## interstitial Bi in amorphous Al2O3, charge state -1, averaged over the lowest-energy site in each cell
r2SCAN results
remark: this method missed its lab check; a learned potential made the glass
NN distance around Bi: 2.33 angstrom

## wolfram (W) [Im-3m, cubic], substitutional Bi on the W site at the 1/2⟨111⟩ edge dislocation, dislocation with b = 1/2⟨111⟩ lying along ⟨112⟩ in the (110) slip plane, defect–image distance 7.7 Å along the line
PBEsol results
Bi nearest-neighbour distance in bulk: 2.81 angstrom
Löwdin partial charge of Bi in bulk material: 0.05 e